We ran r²SCAN on Al3Mo5 intermetallic (Imm2) and found that its density of states within about 0.2 eV of the Fermi energy is 0.672 states/eV per atom.